DFT results

crystal; symmetry; theory; remark; net moment [μB/atom]
orthorhombic BiF3O4S; P2_12_12_1; HSE06+D3; -; 0.00
beta-VTeO4; P21/c; r2SCANh; the magnetic order is undecided; 0.17
tetragonal Au2BeSe4Si; I-4; r2SCAN+rVV10; -; 0.00
CuTaF6; R-3; r2SCAN+rVV10; -; 0.00